According to PBEsol, zirconium titanium iron hydride (Zr3TiFe4H4) (space group Fmm2, No. 42) has an electronic DOS in a window of about ±0.4 eV centered on the Fermi energy of 0.588 states/eV per atom, a spin polarisation near the Fermi level of 14.33 %, a modulus of rigidity (Hill average) of 63.17 GPa, a Hill-averaged Young's modulus of 167.3 GPa, a highest Gamma-point phonon wavenumber of the calculated cell of 1423 cm⁻¹ and a highest spin moment of any atom of 1.024 μB.